Simulation summary

the gas-phase reaction Rh(CH2CHCHCH2)Cp → Rh(CH2CHCHCH2) + Cp
functional: r²SCAN-D4//PBE0-D3(BJ)
remark: not checked against measurements
molar enthalpy of reaction at 298 K: 433.1 kJ/mol

cleavage of the Al–O bond of Al(OH)2(H2O)–OSi(OH)3, a molecular model of aluminum silicate, by H2O2 in aqueous solution with retention of the O–O linkage, 1 M etchant, 3 extra explicit solvent waters, competing path to the lowest found, bond from metal to incoming group forms first
functional: r²SCAN-D4/SMD//B3LYP-D4
remark: this method missed its lab check; the metal has fewer neighbors than in many solids, so may react far more easily than its film; the metal may hold too few waters; ωB97M-V's barriers on metals are below measured ones; forms with a further bridge, which can be much lower, were left out
overall free-energy barrier ΔG‡ (25 °C, largest climb from the reactants or any earlier minimum): 58.7 kJ/mol